Computed values

- monoclinic NbSnSe2Te2 (P2/m), 2D form, 1 layer: rev-vdW-DF2 calculated band gap 0.00 eV
- tetragonal NaLaHf2O6 (I-42m): HSE06@PBE (remark: doubtful) calculated band gap 6.01 eV